Simulation summary

monoclinic SnNbO<sub>4</sub>(001) slab (Cm) | DFT (r2SCAN) | surface energy σ 0.71 J/m²
tetragonal ScTiFe<sub>4</sub>Ge<sub>2</sub>(112) slab (P4/mmm) | DFT (r2SCAN) (remark: perhaps lowered by a distortion) | surface energy σ 1.14 J/m²
W2Co3Ge (P63/mmc), (11-23) surface, no spin | DFT (PBEsol) | surface energy σ 3.03 J/m²
tetragonal LiGaSe<sub>2</sub> (lithium gallium selenide) (I-42d), (211) face | r2SCAN+rVV10 | surface energy σ 0.66 J/m²
monoclinic Pt<sub>5</sub>Si<sub>4</sub>(011) slab (P2<sub>1</sub>/m) | DFT (r2SCAN) | surface energy σ 1.33 J/m²
monoclinic Ag<sub>2</sub>Cd<sub>2</sub>P<sub>3</sub>S<sub>9</sub>(021) slab (C2/m) | DFT (r2SCAN) | surface energy σ 0.12 J/m²
La3As5O12 (R3), (3-1-21) surface | DFT (r2SCAN) (remark: perhaps lowered by a distortion) | surface energy σ 0.53 J/m²
hexagonal NaB<sub>3</sub>C<sub>2</sub>N<sub>2</sub>(0001) slab (P-6) | DFT (r2SCAN) | surface energy σ 0.24 J/m²
L12 Ni3Ge (Pm-3m), (111) surface | DFT (r2SCAN) | surface energy σ 1.81 J/m²
tetragonal Li<sub>2</sub>ZnSe<sub>2</sub>(103) slab (P4<sub>2</sub>/nmc) | r2SCAN+rVV10 | surface energy σ 0.43 J/m²
monoclinic Nb<sub>4</sub>WSb<sub>4</sub>O<sub>19</sub>(013) slab (Cc) | DFT (r2SCAN) | surface energy σ 0.76 J/m²
trigonal ZnGe<sub>2</sub>Te(01-12) slab (P-3m1) | DFT (r2SCAN) | surface energy σ 0.11 J/m²
tetragonal BaLaCuTiO<sub>6</sub>(100) slab (P4/mmm) | DFT (r2SCAN) | surface energy σ 1.33 J/m²
orthorhombic LaPtGa<sub>2</sub>(112) slab (Cmcm) | DFT (r2SCAN) | surface energy σ 1.06 J/m²
cubic ScNi<sub>2</sub>Al(221) slab (Fm-3m), treated as non-magnetic | DFT (r2SCAN) | surface energy σ 1.87 J/m²
monoclinic Ca<sub>6</sub>Sc<sub>15</sub>Th<sub>2</sub>HfO<sub>32</sub>(001) slab (Pm) | DFT (r2SCAN) | surface energy σ 1.04 J/m²